Simulation summary

[PBE] nickeline (nickel monoarsenide) (space group P63/mmc, hexagonal), (11-20) facet, 5.5 Å thick film: density of states within about 0.4 eV of the Fermi level = 0.672 states/eV per atom
[PBEsol] delafossite CoO2Pt (remark: doubtful): density of states within about 0.4 eV of the Fermi level = 0.241 states/eV per atom
[WC] BeCo (space group Pm-3m, cubic): density of states within about 0.4 eV of the Fermi level = 0.895 states/eV per atom, spin polarisation near the Fermi level = -36.29 %, largest spin moment on one atom = 0.359 μB
[AM05] AuAg3 (space group Cmmm) (remark: doubtful): density of states within about 0.4 eV of the Fermi level = 0.246 states/eV per atom